Computed values

Q: What does PET-OMat-S (machine-learned potential) give for orthorhombic TaTiSiGe (space group Pmmn)?
A: The shear modulus (Hill average) is 55.45 GPa, the Young's modulus (Hill average) is 147.5 GPa and the highest zone-centre vibration of the computed cell is 382.4 cm⁻¹.

Task: estimate the PBE+D3(BJ) result for a neutral vacant magnesium site (VMg) in orthorhombic MgLi₂ (space group Cmcm) (calculated in a cell of 36 atoms).
Answer: density of states within about 0.4 eV of the Fermi level 0.490 states/eV per atom

Q: What does SevenNet-0 (machine-learned potential) give for rhombohedral Sn₂CdCuO₆ (space group R3)?
A: The volume is 12.6 Å³/atom.

Task: estimate the EAM (force field) result for cubic AgNi₇ (space group Fm-3m).
Answer: shear modulus (Hill average) 63.90 GPa, Young's modulus (Hill average) 166.9 GPa, elastic constant C11 192.2 GPa, elastic constant C12 119.1 GPa, elastic constant C44 92.87 GPa and Poisson's ratio (Hill average) 0.306

Q: What does DFT-r2SCAN give for the (100) surface of SrZrO3 (space group Pnma) (8.7 Å film)?
A: The calculated smallest direct gap is 4.049 eV.

Task: estimate the DFT-PBEsol result for molybdenum replacing titanium (MoTi) (site 2 of 4) in monoclinic Ti₆CN₅ (space group P2/m) (sublattice concentration 1/12).
Answer: density of states within about 0.4 eV of the Fermi level 0.393 states/eV per atom

Task: estimate the DFT-PBE result for a neutral tin antisite on the silicon site (SnSi) (4-fold site) in orthorhombic SnSi₃O₈ (space group Immm) (calculated in a cell of 36 atoms).
Answer: mean outward shift of the defect site's first shell of neighbours 0.217 Å and largest shift of a host atom 0.225 Å

Q: What does optB88-vdW give for B substituting for C in Si7C (space group P-1) (1 in 4)?
A: The density of states within about 0.4 eV of the Fermi level is 0.106 states/eV per atom.

Q: What does DFT (LDA) give for a neutral vacant magnesium site (VMg) in trigonal magnesium germanium nitride (space group P3m1) (-2.25% biaxial epitaxial strain on (0001) (ordered-phase indexing), 36-atom simulation cell)?
A: The net spin moment of the cell is 2 μB and the largest spin moment on one atom is 0.541 μB.

Task: estimate the DFT-PBE result for monoclinic Al₃GaN₄ (space group Cm).
Answer: hole mass (harmonic mean over directions) 0.740 m_e

Task: estimate the DFT (LDA) result for a neutral tellurium antisite on the lead site (TePb) (site 2 of 4) in monoclinic CdPb₄STe₄ (space group Cm) (supercell size: 30 atoms, reference: pure elements).
Answer: defect formation energy 1.69 eV

Task: estimate the HSE06@PBE result for the α-PbO2-type germanium dioxide (1 0 0) surface (t_film = 6.6 Å).
Answer: calculated band gap 3.48 eV
In the lab, bulk GeO2 (amorphous) shows an optical gap of 5.63 eV.